Computed values

Ir(111) on MgWO4(010) (wolframite structure) by r2SCAN+rVV10 → separation between the metal and substrate slabs 2.23 Å
W(110) on CaTiO3(001) (orthorhombic perovskite structure) by r2SCAN+rVV10 → separation between the metal and substrate slabs 1.43 Å